DFT results

compound  case  method  remark  reaction energy (each species adsorbed separately) [eV]
CH2C(OH)CHCO(a) → CH2C(O)CHCO(a) + H(a) on the Rh(100) facet  -  r2SCAN+rVV10//rev-vdW-DF2  not checked against measurements  -0.74
the reaction Ni(tmeda)Cl2* + AlH2* → Ni(tmeda)Cl* + AlH2Cl* on Al-terminated Ni2Al3(10-11)  tmeda: tetramethylethylenediamine  optB88-vdW//rev-vdW-DF2  this method puts whole depositions too far uphill  -0.54